{"formula": "Ni3CoO4", "sg": "Pm-3m, cubic", "xc": "DFT-HSE06", "theoretical bandgap energy [eV]": 3.97}